{"formula": "LaPd₄Sn₆", "case": "film, in (001) orientation,, about 10 Å thick (on the ordered crystal's own axes), with Pb for the outermost Sn", "xc": "PBEsol", "work function φ [eV]": 4.06}
{"formula": "Mg₅Sb", "sg": "Cmmm, orthorhombic", "case": "(1 0 0) surface, 4.4 Å film", "xc": "PBEsol", "work function φ [eV]": 3.90}
{"formula": "zirconium monotelluride (ZrTe)", "sg": "P4/nmm, tetragonal", "case": "two-dimensional structure, 1 layer", "xc": "vdW-DF3-opt2", "work function φ [eV]": 3.80}
{"formula": "Ag3Sn", "sg": "Imm2", "case": "(100) surface, 9.4 Å film", "xc": "LDA", "work function φ [eV]": 4.43}